4H-SiC, Zn substitutional on Si, Si_h site, net magnetic moment 1 μB when the charge is -1 and 0 μB when it is -2 by hybrid DFT (HSE06) (remark: from an extrapolated curve; such barriers missed their lab check, and real ones can be far lower) => classical hole trapping barrier from configuration-coordinate potential energy curves, defect charge -2 before capture 0.85 eV
rutile TiO2 (#136), Re substitutional on Ti, spin-polarized, total moment 2 μB at charge state +1 and 3 μB at charge state 0, not the lowest-energy structure but a metastable one at charge state +1 by DFT (r2SCAN) (remark: depends on the cell's size; the host also self-traps holes; from an extrapolated curve; such barriers missed their lab check, and real ones can be far lower) => classical hole trapping barrier from configuration-coordinate potential energy curves, defect charge 0 before capture 0.54 eV
beta-Si3N4 (P63/m), Mg on Si's site next to Si on N's site, on the N site with 3 Si neighbours at a mean 1.73 Å, net spin 1 μB at charge 0 and 0 μB at charge -1, in a metastable form at charge 0 by hybrid DFT (HSE06) (remark: it has rearranged away from the named sites; such barriers missed their lab check, and real ones can be far lower) => E_b,n (classical, CC diagram, q = 0 before capture) 0.56 eV, Marcus electron-capture barrier, q = 0 0.37 eV, nonradiative hole capture barrier in the Marcus approximation, charge state -1 before capture 1.48 eV
monoclinic HfO2 (P21/c), Ba on Hf's site next to a vacancy of O, on the O site with 3 Hf neighbours at a mean 2.08 Å, net spin 0 μB at charge 0 and 1 μB at charge -1 by hybrid DFT (HSE06) (remark: from an extrapolated curve; such barriers missed their lab check, and real ones can be far lower) => E_b,n (classical, CC diagram, q = 0 before capture) 0.02 eV, Marcus electron-capture barrier, q = 0 0.02 eV